At the r2SCAN level, Ir substituting for Rh in tetragonal ScRh₂Ni in P4/mmm (substituted fraction x = 1/16) shows a substitution energy of -0.03 eV.
At the BEEF-vdW level, Pb substituting for In (site 2 of 2) in rhombohedral InGaSb₂ in R3m (substituted fraction x = 1/8) (remark: doubtful: it includes the strain energy of another functional's geometry) shows a substitution energy of 0.82 eV.
At the optB88-vdW level, Sb substituting for Pb (next to 6 S) in MgPb3S2Se2 in R3m (1 in 12) (remark: doubtful: it includes the strain energy of another functional's geometry) shows a substitution energy of 1.68 eV.
According to rev-vdW-DF2, Au substituting for Pd (9-fold site) in CaPd4Ga6 in P-6m2 (1 in 12) (remark: doubtful: it includes the strain energy of another functional's geometry) has a substitution energy of 0.56 eV.
At the PET-OMat-S (machine-learned potential) level, Ga substituting for Si in tetragonal CaRuPtSi₂ in I4̄m2 (substituted fraction x = 1/10) shows a substitution energy of 0.59 eV.
At the MACE-MPA-0 (machine-learned potential) level, P substituting for Sb (8-fold site) in Zr5Sb4 in P63/mcm (1 in 16) shows a substitution energy of -1.85 eV.
At the rMS-RPBEl level, Sb substituting for Te (8-fold site) in tetragonal Tl₄PbTe₃ in I4/mcm (substituted fraction x = 1/12) (remark: doubtful) shows a substitution energy of 1.16 eV.
At the PBEsol level, Ge substituting for Si (site 1 of 2) in trigonal NbTi₂Si₂C₅ in P3m1 (substituted fraction x = 1/8) shows a substitution energy of 1.18 eV.
According to LDA, Bi substituting for Sb in hexagonal Zr₃Ti₃GaSb₂ in P6̄2m (substituted fraction x = 1/6) (remark: doubtful: it includes the strain energy of another functional's geometry) has a substitution energy of 0.94 eV.
At the r2SCAN+SOC level, Pd substituting for Pt in cubic Pt₃Al in Pm3̄m (substituted fraction x = 1/24) shows a substitution energy of 0.10 eV.
According to WC, Te substituting for Se in a sheet of Mg₂SeI₂ (substituted fraction x = 1/7) (remark: doubtful: it includes the strain energy of another functional's geometry) has a substitution energy of 0.98 eV.
At the r2SCAN+D3(BJ)-ATM level, Mg substituting for Zn in LiNbO3-type ZnSnO3 in R3c (1 in 8) shows a substitution energy of -2.87 eV.